First-principles data

- Pb<sub>2</sub>CuO<sub>3</sub> (Immm, no. 71): DFT-PBEsol density of states N(E) averaged over approximately E<sub>F</sub> ± 0.2 eV 0.143 states/eV per atom
- BaHfCCl (R3m): DFT-PBEsol density of states N(E) averaged over approximately E<sub>F</sub> ± 0.2 eV 0.336 states/eV per atom, ⟨v<sub>F</sub>⟩ 5.348 10⁵ m/s
- ZrPtSe<sub>3</sub>Te, 2D sheet, +1% in-plane biaxial strain: DFT-PBEsol (remark: doubtful) density of states N(E) averaged over approximately E<sub>F</sub> ± 0.2 eV 0.234 states/eV per atom
- niobium mononitride (NbN) (Fm-3m, no. 225): DFT-PBE density of states N(E) averaged over approximately E<sub>F</sub> ± 0.2 eV 0.463 states/eV per atom, ⟨v<sub>F</sub>⟩ 8.386 10⁵ m/s
- VSnS<sub>2</sub>Se<sub>2</sub>, 2D sheet: DFT (LDA) density of states N(E) averaged over approximately E<sub>F</sub> ± 0.2 eV 0.553 states/eV per atom, DOS spin polarization near E<sub>F</sub> 22.93 %, largest local magnetic moment (spin contribution) 0.559 μB
- Ta2S5 (Cmmm): DFT-r2SCAN density of states N(E) averaged over approximately E<sub>F</sub> ± 0.2 eV 0.431 states/eV per atom
- GaAlNAs (Pmm2, no. 25), biaxially strained by +1.5% in the (001) plane: DFT-PBE density of states N(E) averaged over approximately E<sub>F</sub> ± 0.2 eV 0.140 states/eV per atom, elastic strain energy 2.531 meV atom⁻¹, direction-averaged in-plane stress σ<sub>ip</sub> (positive for tension) 1.780 GPa
- LaIn2Sn (P4/mmm), +1.5% biaxial strain in the (110) plane: TPSS (remark: doubtful: the k-mesh, or the interpolation on it, may be too coarse) density of states N(E) averaged over approximately E<sub>F</sub> ± 0.2 eV 0.610 states/eV per atom, ⟨v<sub>F</sub>⟩ 4.905 10⁵ m/s